DFT results

At the transition-state theory on r2SCAN+rVV10 level, the reaction O-H* + Ru(EtCp)(dmpd) → O-Ru(EtCp)* + Hdmpd (Ru(EtCp)(dmpd) = (2,4-dimethylpentadienyl)(ethylcyclopentadienyl)ruthenium) at a full inhibitor layer of trimethoxy(propyl)silane (bound by Si(nPr)(OMe)3 + H* → SiC5H13O2* + CH4O; 2.8 per nm²), less one molecule per cell, on amorphous SiO₂ surface bearing 4.1 OH groups per nm² (1.45 nm² slab cell, gas phase at 10 Pa) (remark: not checked against measurements; one patch of a glass that a learned potential made; the slab has a lower form; with estimated vibrations) shows a log10 of the net turnover frequency in s⁻¹ at 150 °C, neglecting competing reactions of -11.8, a log10 of the net turnover frequency in s⁻¹ at 250 °C, neglecting competing reactions of -8.6 and a log10 of the net turnover frequency in s⁻¹ at 350 °C, neglecting competing reactions of -6.4.